DFT results

Task: estimate the PBEsol (partly with r2SCAN force constants) + T-matrix and Boltzmann transport result for a Cr-on-Ga substitution (CrGa) in β-Ga2O3 (octahedral Ga site, charge +1, 2 unpaired electrons, no free-carrier scattering, 1e20 defects/cm³) (remark: the same calculation in r2SCAN missed its lab check on dopants that give free carriers; leaves out scattering by the defect's spin or reorientation; the change in the bonds probably reaches beyond the atoms calculated; sensitive to a small gap between the defect's levels).
Answer: mean phonon-defect scattering rate τ⁻¹ at 1.5 THz from the mass perturbation VM alone 0.031 ns⁻¹, mean phonon-defect scattering rate τ⁻¹ at 2 THz from the mass perturbation VM alone 0.12 ns⁻¹, mean phonon-defect scattering rate τ⁻¹ at 3 THz from the mass perturbation VM alone 0.51 ns⁻¹, mean phonon-defect scattering rate τ⁻¹ at 4 THz from the mass perturbation VM alone 4.1 ns⁻¹ and mean phonon-defect scattering rate τ⁻¹ at 6 THz from the mass perturbation VM alone 6.1 ns⁻¹

Task: estimate the PBEsol (partly with r2SCAN force constants) + T-matrix and Boltzmann transport result for an Al-on-In substitution (AlIn) in ZnInGaO4 [R3m, rhombohedral] (ordered model, neutral, 1e20 defects/cm³) (remark: the same calculation in r2SCAN missed its lab check; the real, disordered material conducts heat much less well).
Answer: mean phonon-defect scattering rate τ⁻¹ at 3 THz from the mass perturbation VM alone 11 ns⁻¹

Q: What does PBEsol (partly with r2SCAN force constants) + T-matrix and Boltzmann transport give for a La-on-In substitution (LaIn) in c-In2O3 (C2-symmetric In site, charge +2, no free-carrier scattering, 1e20 defects/cm³) (remark: the same calculation in r2SCAN missed its lab check on dopants that give free carriers; rough, as an atom is too loosely held to be harmonic)?
A: The mean phonon-defect scattering rate τ⁻¹ at 0.5 THz from the mass perturbation VM alone is 0.00076 ns⁻¹, the mean phonon-defect scattering rate τ⁻¹ at 1 THz from the mass perturbation VM alone is 0.013 ns⁻¹, the mean phonon-defect scattering rate τ⁻¹ at 1.5 THz from the mass perturbation VM alone is 0.074 ns⁻¹, the mean phonon-defect scattering rate τ⁻¹ at 2 THz from the mass perturbation VM alone is 0.30 ns⁻¹, the mean phonon-defect scattering rate τ⁻¹ at 3 THz from the mass perturbation VM alone is 2.6 ns⁻¹ and the mean phonon-defect scattering rate τ⁻¹ at 4 THz from the mass perturbation VM alone is 4.8 ns⁻¹.

Task: estimate the PBEsol (partly with r2SCAN force constants) + T-matrix and Boltzmann transport result for Be at a substitutional site (BeC) in diamond (C) (charge +1, 3 unpaired electrons, no free-carrier scattering, 1e20 defects/cm³) (remark: the same calculation in r2SCAN missed its lab check on dopants that give free carriers; leaves out scattering by the defect's spin or reorientation; from a small supercell, whose images affect the defect strongly).
Answer: mean phonon-defect scattering rate τ⁻¹ at 4 THz from the mass perturbation VM alone 0.0028 ns⁻¹, mean phonon-defect scattering rate τ⁻¹ at 6 THz from the mass perturbation VM alone 0.014 ns⁻¹, mean phonon-defect scattering rate τ⁻¹ at 8 THz from the mass perturbation VM alone 0.047 ns⁻¹, mean phonon-defect scattering rate τ⁻¹ at 12 THz from the mass perturbation VM alone 0.28 ns⁻¹, mean phonon-defect scattering rate τ⁻¹ at 16 THz from the mass perturbation VM alone 1.3 ns⁻¹ and mean phonon-defect scattering rate τ⁻¹ at 24 THz from the mass perturbation VM alone 5.5 ns⁻¹

Q: What does r2SCAN + T-matrix and Boltzmann transport give for a W-on-Ga substitution (WGa) in wurtzite GaN (charge +1, 2 unpaired electrons, no free-carrier scattering, 1e20 defects/cm³) (remark: this method missed its lab check on dopants that give free carriers; leaves out scattering by the defect's spin or reorientation)?
A: The mean phonon-defect scattering rate τ⁻¹ at 1 THz from the mass perturbation VM alone is 0.14 ns⁻¹, the mean phonon-defect scattering rate τ⁻¹ at 1.5 THz from the mass perturbation VM alone is 0.86 ns⁻¹, the mean phonon-defect scattering rate τ⁻¹ at 2 THz from the mass perturbation VM alone is 3.9 ns⁻¹, the mean phonon-defect scattering rate τ⁻¹ at 3 THz from the mass perturbation VM alone is 73 ns⁻¹, the mean phonon-defect scattering rate τ⁻¹ at 4 THz from the mass perturbation VM alone is 81 ns⁻¹ and the mean phonon-defect scattering rate τ⁻¹ at 6 THz from the mass perturbation VM alone is 32 ns⁻¹.